{"formula": "amorphous SiO2 surface bearing 4.1 OH per square nanometer", "case": "etch step (*O)2SiCl2 + HCl(g) → (*O)SiCl3 + *OH (HCl breaking the Si-O back bond; once the site has reacted with 1 HCl), at the silicon atom that originally has 1.60 and 1.61 Å Si-O bonds and 2.03 and 2.04 Å Si-Cl bonds, losing the 1.61 Å bond, 1.45 nm² per cell", "xc": "transition-state theory on HSE06-D3(BJ)//r2SCAN+rVV10 with a ωB97M-V cluster correction", "remark": "r2SCAN+rVV10 missed its lab check on barriers; one patch of a glass that a learned potential made; one site of one small amorphous model; the surface is metastable, as it has a lower form", "log10(r/s⁻¹) for barrier crossing per vacant site from the gas at 1 Torr and 25 °C": -17.6, "log10(r/s⁻¹) for barrier crossing per vacant site from the gas at 1 Torr and 250 °C": -9.2, "log10(r/s⁻¹) for barrier crossing per vacant site from the gas at 1 Torr and 600 °C": -4.6, "log10 of the forward rate constant (s⁻¹) at 25 °C, starting from the adsorbed reactant": -14.6, "log10 of the forward rate constant (s⁻¹) at 250 °C, starting from the adsorbed reactant": -3.3, "log10 of the forward rate constant (s⁻¹) at 600 °C, starting from the adsorbed reactant": 2.6}
{"formula": "Si(110), with one H on each top Si atom", "case": "etch step (*Si)(*SiH)2SiCl + HCl(g) → (*Si)(*SiH)SiCl2 + *SiH2 (HCl breaking the Si-Si chain bond), 1.25 nm² cell", "xc": "transition-state theory on HSE06-D3(BJ)//r2SCAN+rVV10 with a CCSD(T) cluster correction", "remark": "r2SCAN+rVV10 missed its lab check on barriers", "log10(r/s⁻¹) for barrier crossing per vacant site from the gas at 1 Torr and 25 °C": -32.8, "log10(r/s⁻¹) for barrier crossing per vacant site from the gas at 1 Torr and 250 °C": -17.4, "log10(r/s⁻¹) for barrier crossing per vacant site from the gas at 1 Torr and 600 °C": -9.1, "log10 of the forward rate constant (s⁻¹) at 25 °C, starting from the adsorbed reactant": -26.2, "log10 of the forward rate constant (s⁻¹) at 250 °C, starting from the adsorbed reactant": -9.8}